First-principles data

Formula	Space group	System	Theory	Remark	295 K ordinary Hall coeff. (low field, B along a, − for electrons, + for holes) [×10⁻¹⁰ m³/C]	Ordinary Hall effect (OHE) coefficient in a weak b-axis magnetic field at 295 K (negative for electrons) [×10⁻¹⁰ m³/C]	low-field ordinary RH (295 K, H ∥ c) [×10⁻¹⁰ m³/C]	low-field ordinary Hall constant at 295 K, averaged over field directions (positive if hole-like) [×10⁻¹⁰ m³/C]
Ta3B4	Immm	r2SCAN structure, axes a < b < c	r2SCAN + Boltzmann transport with a constant mean free path	this method missed its lab check; a component's sign depends on the scattering that is assumed	-2.35	0.077	-1.52	-1.26